- corundum (Al$_2$O$_3$), indium atom occupying an aluminum lattice site, charge -1, spin 1/2, about C3 symmetry, nucleus: Al with 6 O at 1.82 to 1.99 Å, 3.74 Å from the atom with the most spin, mean of 3 alike: PBEsol on HSE06 geometries (remark: this charge is never the stable one; the isotropic part lacks core polarization) isotropic ²⁷Al hyperfine coupling a 10.7 MHz, axial ²⁷Al hyperfine coupling b (A∥ = a + 2b) 0.21 MHz
- wurtzite AlN (P63mc), O on N's site next to a vacancy of Al, charge +1, spin 3/2, about Cs symmetry, nucleus: Al with 4 N at 1.88 to 1.90 Å, 1.9 Å from the atom with the most spin, mean of 2 alike: PBEsol on HSE06 geometries (remark: a state with opposed spins is lower; the ground state is unsure; the isotropic part lacks core polarization) isotropic ²⁷Al hyperfine coupling a -7.94 MHz, axial ²⁷Al hyperfine coupling b (A∥ = a + 2b) 0.40 MHz